Formula; Symmetry; Functional; Result
calcium copper silicide (Ca2CuSi); P2_1/m; r2SCAN; "electrons per atom (filled shells, Cu 3d) 9.8; band centre from the Fermi level (filled shells, Cu 3d) -3.18 eV; electrons per atom (filled shells, Si 3p) 4.2; band centre from the Fermi level (filled shells, Si 3p) -2.03 eV"
AuBa5OP2; Cmc2_1; r2SCAN+rVV10; "electrons per atom (filled shells, O 2p) 5.3; band centre from the Fermi level (filled shells, O 2p) -3.90 eV"
scandium iridium germanide (Sc2IrGe2); P4/mbm; r2SCAN; "electrons per atom (filled shells, Ge 4p) 3.1; band centre from the Fermi level (filled shells, Ge 4p) -3.60 eV"
lutetium ruthenium germanide (Lu4Ru7Ge6); Im-3m; r2SCAN; "electrons per atom (filled shells, Ge 4s) 1.3; band centre from the Fermi level (filled shells, Ge 4s) -8.98 eV; electrons per atom (filled shells, Ge 4p) 2.8; band centre from the Fermi level (filled shells, Ge 4p) -3.17 eV"